Computed values

| formula | symmetry | system | theory | remark | ¹⁴N Fermi contact hyperfine constant [MHz] | ¹⁴N anisotropic hyperfine constant b (A∥ = a + 2b) [MHz] | CQ(¹⁴N) [MHz] | η_EFG | Voronoi spin population of the atom [electrons] | spin-up minus spin-down s occupation in the atom's PAW sphere [electrons] |
|---|---|---|---|---|---|---|---|---|---|---|
| wurtzite aluminum nitride | P63mc | Zr–Y complex (Zr_{Al}–Y_{Al}), charge -1, spin 1, about Cs symmetry, nucleus: N with 2 Al at 1.80 Å, 1 Zr at 2.10 Å and 1 Y at 2.25 Å, 2.1 Å from the atom with the most spin | HSE06 | sensitive to the k-mesh | -1.98 | -0.72 | 0.73 | 0.72 | 0.094 | -0.001 |